Computed values

formula	space group	case	functional	result
InGaSe2	Cc	-	DD-r²SCANH	calculated bandgap 1.42 eV
W3P2N	R32, No. 155	-	PET-OMAD-S (machine-learned potential)	K_0 273 GPa
Ga5AlP4Sb2	Pmm2	+1.5% biaxial strain in the (001) plane	HSE06	distance from Ga to its farthest first-shell neighbor 2.622 Å; out-of-plane strain normal to (001) -1.313 %
β-zirconium monosilicide	-	-	LAK	N(E) within ~0.2 eV of E_F 0.268 states/eV per atom
CaAlF6	Fm-3m, No. 225	+1.5% strain along [111], no Poisson relaxation	TPSS	N(E) within ~0.2 eV of E_F 1.444 states/eV per atom
Cs3AuI2	I4/mmm	-	mBEEF	enthalpy of formation -1.39 eV atom⁻¹
NOClF4	I4cm	at 4.5 GPa	r²SCAN+D3(BJ)-ATM	V/N 12.2 Å³ per atom
Na2LiRhH6	P-3m1, No. 164	+1.6% biaxial strain in (0001), no Poisson relaxation	PBEsol	softest optical mode frequency at q = 0 (negative if unstable) 128.4 1/cm